Calculated properties

| Compound | Space group | Theory | Remark | ΔH_mix relative to CaF2 (Fm-3m) and MgF2 (Fm-3m) [meV per atom] |
|---|---|---|---|---|
| CaMg3F8 | Pm-3m | DFT-LDA | doubtful: it includes the strain energy of another functional's geometry | 35.44 |